| formula | symmetry | system | theory | E_f [eV] |
|---|---|---|---|---|
| Rb4AuICl2 | P2/m | neutral gold vacancy defect (Vac_Au), 32-atom cell, chemical potentials of the pure elements | PBEsol | 0.36 |